DFT results

Q: What does DFT (r2SCAN) give for Ge2CdS2Te (P-3m1)?
A: The density is 5.600 g/cc, the average nearest-neighbor distance ⟨d_NN⟩ is 2.780 Å, the a-axis lattice constant is 3.996 Å, the lattice constant c is 9.638 Å and the mean bond length between the Cd site and its 6 nearest neighbours is 2.764 Å.